compound	space group	case	method	partial charge on iron from Bader analysis [e]	Fe site moment, m(Fe) [μ_B]	V_rel [Å^3]	nearest Fe–Ni separation [Å]
Ni3Si (trinickel silicide)	Pm-3m	iron substitutional on silicon	DFT-r2SCAN	0.57	3.19	2.2	2.47